Q: What does hybrid DFT (HSE06) give for a Ge dopant on a Bi site (GeBi) (6-fold site) in Ba₃Bi₄Li₄ (C2/m, No. 12) (1 in 12)?
A: The near-Fermi-level density of states (DOS, window half-width ≈ 0.4 eV) is 0.212 states/eV per atom.